Simulation summary

According to HSE06, the (100) surface of Cs3AuGe4 (Pmmn) (10.7 Å film) has an electron affinity (EA) of 2.10 eV. According to TASK, the (10-10) surface of francium thorium iodide Fr2ThI6 (P-3m1) (14.5 Å film) has an electron affinity (EA) of 1.99 eV. At the MS-B86bl level, the (010) surface of MgHg2Te3 (Cc) (20.6 Å film) shows an electron affinity (EA) of 4.21 eV. According to HSE06, the (11-20) surface of MgCdZn2Te4 (R3m) (11.0 Å film) has an electron affinity (EA) of 3.33 eV.